Computed values

Calculations on La2CoB10 (Pbam) with r2SCAN meta-GGA yield a computed band gap of 0.00 eV.

With r²SCAN+U, we obtain for Fe7O2F14 (No. 2) a magnetisation μ0M of 0.48 T.

With r2SCAN meta-GGA, we obtain for Sr2Zn4Ga3Si (P-4m2) an interband contribution to ε2 at 0.5 eV of 62, an interband contribution to ε2 at 0.75 eV of 36, an interband contribution to ε2 at 1 eV of 22, an interband contribution to ε2 at 1.25 eV of 17, an interband contribution to ε2 at 1.5 eV of 16 and an interband contribution to ε2 at 2 eV of 13.

Calculations on Ba2BiHfO6 (No. 87) with r2SCAN meta-GGA yield a DOS at the Fermi level (SOC included) of 0.25 per eV per atom.

Calculations on Mg9Ge5 (No. 148) with r2SCAN meta-GGA yield a hole effective mass mh* in the (001) plane of 1.0 m_0 and a hole mass parallel to the c-axis of 0.092 m_0.

With HSE06 hybrid DFT, we obtain for Ca2(O2)Cl3 (No. 12) a computed min. direct gap of 3.68 eV.

With r²SCAN shifted to the HSE06 gap, we obtain for Ba2V2Te2O11 (No. 11) a zero-frequency electronic refractive index of 1.98, an ε_inf of 3.92, a refractive index at a wavelength of 589 nm of 2.03, a long-wavelength refractive-index anisotropy of 0.087, a birefringence at 589 nm of 0.099 and a νd of 27.

With r²SCAN+rVV10, we obtain for Cd2Sn2As3P (C2) a B/G of 2.24, a longitudinal sound velocity vL of 4.18 km/s, a transverse sound velocity of 2.21 km/s, a mean acoustic wave velocity of 2.47 km/s, a Debye temperature TD of 245 K and a theoretical minimum κL of 0.53 W/m·K.

With r²SCAN+rVV10, we obtain for Sr2AgAu4Sb3 (P-4m2) an interband contribution to ε2 at 0.5 eV of 28, an interband contribution to ε2 at 0.75 eV of 32, an interband contribution to ε2 at 1 eV of 23, an interband contribution to ε2 at 1.25 eV of 16, an interband contribution to ε2 at 1.5 eV of 15 and an interband contribution to ε2 at 2 eV of 17.

Calculations on Hf2Ni3Al (No. 194) with r2SCAN meta-GGA yield a real part of the dielectric constant at a wavelength of 633 nm of -1.0 and an absorptive part ε2 of the complex permittivity for 633 nm light of 25.

With r²SCAN+rVV10, we obtain for C9H16ClCuNO8 (No. 2) a stiffness matrix element C44 of 5.6 GPa, a stiffness matrix element C55 of 3.5 GPa, a stiffness matrix element C66 of 8.5 GPa, a stiffness matrix element C14 of -6.6 GPa, a stiffness matrix element C15 of -0.1 GPa and a stiffness matrix element C16 of 3.6 GPa.

With r2SCAN meta-GGA, we obtain for Sr3Zn4Sn2 (No. 12) a Sr 4d PDOS at EF (states/eV/Sr atom) of 0.52, a Zn 3d PDOS at EF (states/eV/Zn atom) of 0.005, a Sn 5s PDOS at EF (states/eV/Sn atom) of 0.011 and a Sn 5p PDOS at EF (states/eV/Sn atom) of 0.23.